Q: What does a mean-field microkinetic model on r2SCAN+rVV10//rev-vdW-DF2 (worse than guessing on published processes) give for thermal ALD of Mo on Mo(321) from Mo(CO)6, then O3, then H2 (doses: 10 Pa for 2 s then 100 Pa for 10 s then 100 Pa for 10 s, with 5 s purges) (remark: this model missed its lab check; every site acts as a step edge in the model; the model has no sink for the precursor's carbon, so any that stays limits growth; saturation is unsure, as dense layers rebuild the surface; unlimited, CVD-like growth from an endless supply of gas, with solid C favoured)?
A: The net growth per cycle of molybdenum at a deposition temperature of 300 °C is 5000 atoms/nm² and the net growth per cycle of molybdenum at a deposition temperature of 400 °C is 49000 atoms/nm².